Crystal & Case & Theory & Remark & Result \\
\hline
hydroxylated (101) face of α-cristobalite SiO$_{2}$ with 4.9 OH nm⁻² present as single silanols & band of the twist of SiH2 bonded to two O (one mode per cell) at the reacting site after the step O-SiH2I* + H2O → O-SiH2(OH)* + HI (earlier: SiH2I2 binds at O-H and loses I as HI), 1.6 nm² per periodic cell & rev-vdW-DF2 & not checked against measurements; the product may have lower forms & infrared band strength per cell for out-of-plane polarisation 3.0 km/mol \\
unpassivated Si(100) reconstructed into asymmetric dimers with p(2×2) periodicity & band of the rock of CH3 bonded to C (mixed with the C-C stretch of CH3 bonded to C; rock of CH3 bonded to N; the 2nd highest in wavenumber of 4 such; 5 modes per cell) at the reacting site after the step Hf(NEtMe)4 → Hf(NEtMe)3* + NEtMe*, 1.2 nm² per periodic cell & DFT-PBEsol & not checked against measurements; the product may have lower forms; rough, from few k-points & in-plane infrared intensity I$_{x}$ + I$_{y}$ per cell 32 km/mol \\
(0001)-oriented α-Al$_{2}$O$_{3}$ with a hydroxylated surface (15.3 bridging OH sites/nm²) & band of the O-H stretch of hydrogen-bonded OH bonded to two Al (one mode per cell) at the reacting site after the step O-MoF5* + H2O → O-MoF4(OH)* + HF (earlier: MoF6 binds at O-H and loses F as HF), 1.4 nm² per periodic cell & r2SCAN+rVV10 & not checked against measurements; the product may have lower forms & infrared band strength per cell for out-of-plane polarisation 110 km/mol \\
clean (0001) surface of ruthenium & band of the rock of NH2 bonded to two Ru (one mode per cell) at the reacting site after the step NH3 → NH2* + H* (NH3 dissociates at a bond to H), 1.0 nm² per periodic cell & DFT-PBEsol & not checked against measurements; the product may have lower forms & infrared band strength per cell for out-of-plane polarisation 0.0 km/mol \\
4H-SiC(0001) with one Si–H bond at every outermost Si atom & band of the symmetric Mo-O stretch of O bonded to Mo (one mode per cell) at the reacting site after the step Si-H* + MoO2Cl2 → Si-MoO2Cl* + HCl, 1.0 nm² per periodic cell & DFT-PBEsol & not checked against measurements; the product may have lower forms; rough, from few k-points & in-plane infrared intensity I$_{x}$ + I$_{y}$ per cell 100 km/mol \\
clean Si0.75Ge0.25(001)-2×1 & band of the Ge-H stretch of GeH3 bonded to Si (one mode per cell) at the reacting site after the step GeH4(g) → GeH3* + H* (at the two atoms of one dimer (bare Si and bare Si)), 2.4 nm² cell & r2SCAN+rVV10 & not checked against measurements; this method's intensities are noisy on Si and Ge, and weak ones by twofold or more; the product may have lower forms & infrared band strength per cell for out-of-plane polarisation 29 km/mol \\